Calculated properties

SevenNet-l3i5 (machine-learned potential) predicts that a N_{O} center in TaK2SbO6 [Fm-3m] (1 out of 24) has an energy of substitution of 4.76 eV.